DFT results

Calculations on an H atom (of a hydroxyl; nearest O at 0.983 and 1.79 Å; its O has Ga at 1.87 Å (which has 4 O), In at 2.26 Å (6 O)) at interstitial H (charge +1; as a hydroxyl; nearest metals Ga at 2.4 Å, Ga at 2.6 Å, In at 2.7 Å, In at 2.8 Å and Ga at 2.9 Å) in melt-quenched amorphous InGaZnO4 (quench rate 270 K/ps) with r2SCAN (remark: such values missed their lab check, which had only other elements; a learned potential made the glass) yield a quadrupole coupling C_Q of ²H of 0.234 MHz and a field-gradient asymmetry η of 0.07.